Computed values

Calculations on orthorhombic MgIrH3 [No. 63] with PBEsol yield a heat of formation of -0.27 eV/atom.
Calculations on orthorhombic RbHClF [No. 46] with r2SCAN yield a calculated min. direct gap of 5.66 eV.
Calculations on PrAcO2Te [Pmmn] with r2SCAN yield a heat of formation of -3.20 eV/atom.
Calculations on tetragonal Li6SiAs [No. 123] with r2SCAN+rVV10 yield an E_hull (compound itself excluded from the hull) of 56 meV per atom and a N(E_F) of 0.19 per eV per atom.
Calculations on monoclinic bismuth tantalate [No. 13] with HSE06 yield a heat of formation of -2.23 eV/atom.
With r2SCAN, we obtain for cubic K3AsO3 [No. 198] an average volume per atom of 19.4 Å³ per atom.
With r2SCAN, we obtain for NaLaCd2O4 [C2/c] an electron band mass of 0.38 m0.
Calculations on orthorhombic Sr2AgO3 [No. 71] with r2SCAN+rVV10, for the best-conducting or the mean polarisation yield a photon energy at which the interband ε_2 reaches 1 for the best-conducting or the mean polarization of 2.97 eV and an E_pl of the lowest plasmon mode (best-conducting or average polarization) of 2.20 eV.
Calculations on tetragonal Ga4GeS4 [No. 82] with r2SCAN yield a m_h* along the heaviest direction of 1.42 m0, a hole density-of-states effective mass of 5.34 m0, a separation ΔE between the top valence band and the next lower band at the hole band edge of 0.31 eV and a smallest separation ΔE_min to the next band for near-edge hole states of 0.00 eV.
With r2SCAN+rVV10, we obtain for cubic Cs3SbSe4 [No. 217] a heat of formation of -1.04 eV/atom.
With r2SCAN, we obtain for orthorhombic Bi2ZnO4 [No. 23] a separation ΔE between the top valence band and the next lower band at the hole band edge of 0.24 eV, a closest approach in energy of the next band to the lowest conduction band in the vicinity of the CBM of 0.01 eV and a smallest separation ΔE_min to the next band for near-edge hole states of 0.09 eV.
Calculations on orthorhombic Ta3CAs(010) surface [No. 63] with r2SCAN yield an E_surf of 1.63 J m⁻².